HSE06 gives the V_Ga-H_i associate in gallium monophosphide (in its lowest form at each charge) (remark: it may have changed its form; not checked against measurements) a change in formation energy at -2% biaxial strain in the (001) plane in the most favourable orientation (charge -1, Fermi level at the valence band top) of -255 meV. HSE06 gives the N_Si-V_Si associate in elemental silicon (in its lowest form at each charge) (remark: the spin is unsure; it may have changed its form) a change in formation energy at -2% biaxial strain in the (001) plane in the most favourable orientation (charge -1, Fermi level at the valence band top) of -1007 meV and a change in formation energy at -1% strain under uniaxial stress along [110] in the most favourable orientation (charge -1, Fermi level at the valence band top) of -422 meV. HSE06 predicts that a vacancy of Si in zinc-blende SiGe (F-43m) (an ordered alloy, in its lowest form at each charge) (remark: the spin is unsure; it may have changed its form; not checked against measurements) has a change in formation energy at -2% biaxial strain in the (001) plane in the most favourable orientation (charge -1, Fermi level at the valence band top) of -699 meV.